Computed values

crystal, symmetry, system, method, remark, result
half-Heusler TiPtGe, F-43m, "(100) surface, ending in half a plane of Pt over TiGe", r²SCAN, -, surface energy σ 2.17 J/m^2
monoclinic Y-Co-Ga compound Y4Co4Ga, C2/m, "(001) face, YCo termination above Y", r²SCAN, -, on-site magnetic moment μ of the outermost Co atoms 1.52 Bohr magnetons
monoclinic ClCrO3Rb, P21/c, "(001) face, O termination above RbCrCl, from the bulk band edges", r²SCAN, -, electron affinity 4.56 eV
alpha-GaN, -, defect pair of Ca on the Ga site and a Ga vacancy defect (CaGa–VGa), r²SCAN, Ca_Ga–v_Ga(-4) may not be converged; Ca_Ga–v_Ga can rearrange into a lower defect, (-4/-3) transition level above the valence band 2.26 eV